Computed values

r²SCAN+rVV10 run on Cs2Zn3S4 in Ibam, (123) surface finished: surface energy per unit area = 0.44 J m⁻²